Calculated properties

PtPd3Ge4 (space group Pm) by PET-MAD-S 1.6 (machine-learned potential) => shear modulus (VRH average) 50.68 GPa, Hill-averaged Young's modulus 133.7 GPa, Poisson's ratio ν_H in the Hill approximation 0.319, polycrystalline longitudinal sound velocity 4.308 km s⁻¹, S-wave velocity of the polycrystalline material 2.221 km s⁻¹, θ_D from the mean sound velocity 292.3 K
iron(III) antimonate (space group I4_1md) by MACE-MPA-0 (machine-learned potential) => shear modulus (VRH average) 81.98 GPa, Hill-averaged Young's modulus 207.6 GPa, Poisson's ratio ν_H in the Hill approximation 0.266, polycrystalline longitudinal sound velocity 6.691 km s⁻¹, S-wave velocity of the polycrystalline material 3.778 km s⁻¹, θ_D from the mean sound velocity 552.0 K
BaCuZnGe2 (space group I-4m2) by PET-OMat-S (machine-learned potential) => shear modulus (VRH average) 23.86 GPa, Hill-averaged Young's modulus 62.92 GPa, elastic stiffness constant C11 105.2 GPa, elastic stiffness constant C12 29.94 GPa, elastic stiffness constant C13 41.79 GPa, elastic stiffness constant C33 83.85 GPa
dititanium carbide (space group P-3m1) by GFN1-xTB (tight binding) => shear modulus (VRH average) 95.10 GPa, Hill-averaged Young's modulus 247.3 GPa, elastic stiffness constant C11 328.8 GPa, elastic stiffness constant C12 130.5 GPa, elastic stiffness constant C13 145.4 GPa, elastic stiffness constant C33 358.9 GPa
SnPbSSe (space group P2/m) by MACE-MPA-0 (machine-learned potential) => shear modulus (VRH average) 21.59 GPa, Hill-averaged Young's modulus 56.47 GPa, Poisson's ratio ν_H in the Hill approximation 0.308, polycrystalline longitudinal sound velocity 3.445 km s⁻¹, S-wave velocity of the polycrystalline material 1.816 km s⁻¹, θ_D from the mean sound velocity 199.8 K
Hg3Zn2S5 (space group Cm) by PET-OMat-S (machine-learned potential) => shear modulus (VRH average) 21.74 GPa, Hill-averaged Young's modulus 57.75 GPa, Poisson's ratio ν_H in the Hill approximation 0.328, polycrystalline longitudinal sound velocity 3.708 km s⁻¹, S-wave velocity of the polycrystalline material 1.876 km s⁻¹, θ_D from the mean sound velocity 217.1 K
Nb4CrOsB4 (space group P4/m) by MACE-MPA-0 (machine-learned potential) => shear modulus (VRH average) 164.8 GPa, Hill-averaged Young's modulus 420.8 GPa, elastic stiffness constant C11 513.9 GPa, elastic stiffness constant C12 196.2 GPa, elastic stiffness constant C13 233.8 GPa, elastic stiffness constant C33 473.1 GPa
Sc2MnNi2 (space group Immm) by MACE-MPA-0 (machine-learned potential) (remark: not the ground state) => shear modulus (VRH average) 38.41 GPa, Hill-averaged Young's modulus 102.1 GPa, Poisson's ratio ν_H in the Hill approximation 0.329, polycrystalline longitudinal sound velocity 5.277 km s⁻¹, S-wave velocity of the polycrystalline material 2.667 km s⁻¹, θ_D from the mean sound velocity 352.3 K